DFT results

Formula; System; Method; Remark; Relative energy with respect to the ferroelectric Pca2_1 phase [meV per formula unit]
P21/c HfO2 with 9.38% of the cations replaced by Ga and 9.38% by V; zero pressure, one Hf26Ga3V3O64 SQS; r2SCAN meta-GGA; not checked against measurements; -52.2
Y/W-codoped HfO2 in the antipolar Pbca phase, 6.25 cation% Y and 3.12 cation% W; zero pressure, one Hf29Y2WO64 SQS; DFT (PBEsol); not checked against measurements; -16.6
Ca+Nb co-substituted HfO2 with the tetragonal P42/nmc structure (cation-site fractions: 6.25% Ca, 12.5% Nb); zero pressure, one Hf26Nb4Ca2O64 SQS; HSE06 on r2SCAN+rVV10 geometries; "the same calculation in r2SCAN+rVV10 missed its lab check; the tetragonal cell is distorted, and is tetragonal only on average"; 25.3
Pbcn-phase HfO2 with Ba and Mo substituting 6.25% and 6.25% of the cations, respectively; zero pressure, one Hf28Ba2Mo2O64 SQS; r2SCAN meta-GGA; not checked against measurements; -21.8
Ge+Ti co-substituted Hf0.5Zr0.5O2 with the tetragonal P42/nmc structure (cation-site fractions: 6.25% Ge, 6.25% Ti); zero pressure, one Hf14Zr14Ge2Ti2O64 SQS; DFT (PBEsol); the same calculation in r2SCAN+rVV10 missed its lab check; 0.0
P21/c HfO2 with 6.25% of the cations replaced by Sr and 6.25% by Mo; zero pressure, one Hf28Sr2Mo2O64 SQS; DFT-LDA; not checked against measurements; -27.5
Sc+V co-substituted ZrO2 with the tetragonal P42/nmc structure (cation-site fractions: 9.38% Sc, 9.38% V); zero pressure, one Zr26Sc3V3O64 SQS; DFT-LDA; the same calculation in r2SCAN+rVV10 missed its lab check; -34.3
tetragonal (P42/nmc) HfO2:Ho with Ho at a cation-site fraction of 12.5% and compensating V_O at an O-site fraction of 3.12%; zero pressure, one Hf28Ho4O62 SQS; HSE06 on r2SCAN+rVV10 geometries; "the same calculation in r2SCAN+rVV10 missed its lab check; the tetragonal cell is distorted, and is tetragonal only on average"; -7.4